Computed values

At the DFT-r2SCAN level, NaBaHgSb in #129 shows a cell volume per atom of 31 Å³ per atom.
According to SCAN, PbCuO2 in #74 has a cell volume per atom of 14 Å³ per atom.
At the r2SCAN+D4 level, hexagonal Ge2Sb2Te5 in P-3m1 shows a cell volume per atom of 32 Å³ per atom.
According to r2SCAN+rVV10, CdZn2TeSe2 in #9 has a cell volume per atom of 26 Å³ per atom.
According to r2SCAN+rVV10, Mn2GeTaSe6 in #11 has a cell volume per atom of 22 Å³ per atom.
At the DFT-r2SCAN level, CoIrZn2 in #139 shows a cell volume per atom of 13 Å³ per atom.
At the r2SCAN+U level, NiPdF4 in P-421m shows a cell volume per atom of 13 Å³ per atom.
At the r2SCAN+U level, CuAuVO5 in #12 shows a cell volume per atom of 14 Å³ per atom.
According to DFT-r2SCAN, VAu2N in Imm2 has a cell volume per atom of 13 Å³ per atom.
According to DFT-r2SCAN, Ba5TbTe3 in #139 has a cell volume per atom of 48 Å³ per atom.
At the DFT-r2SCAN level, LaHf4Mo2 in P4/nmm shows a cell volume per atom of 22 Å³ per atom.
According to DFT-r2SCAN, Cs5Au5HgBi4 in P2/m has a cell volume per atom of 42 Å³ per atom.
According to r2SCAN+rVV10, Ac2O2Se in P63/mmc has a cell volume per atom of 23 Å³ per atom.
At the r2SCAN+U level, Fe6In7AlO21 in #176 shows a cell volume per atom of 12 Å³ per atom.
At the DFT-r2SCAN level, Pd2Al3O7 in #143 shows a cell volume per atom of 10 Å³ per atom.
At the r2SCAN+U level, ScTiRuO6 in #149 shows a cell volume per atom of 11 Å³ per atom.
At the r2SCAN+U level, Na2GaMoO4 in R-3m shows a cell volume per atom of 11 Å³ per atom.
According to r2SCANh, PdWO4 in #65 has a cell volume per atom of 14 Å³ per atom.
According to r2SCAN+rVV10, AgAu5Se3 in #12 has a cell volume per atom of 22 Å³ per atom.
According to r2SCAN+rVV10, ScTiSbO6 in #150 has a cell volume per atom of 11 Å³ per atom.
At the r2SCAN+rVV10 level, CuHgPCl in P21/c shows a cell volume per atom of 22 Å³ per atom.
According to r2SCAN+rVV10, LaBiRuO5 in #2 (spin polarisation off) has a cell volume per atom of 13 Å³ per atom.
At the DFT-r2SCAN level, NbSi in #62 (spin polarisation off) shows a cell volume per atom of 15 Å³ per atom.
According to DFT-HSE06, BaPdAl2O5 in #63 has a cell volume per atom of 14 Å³ per atom.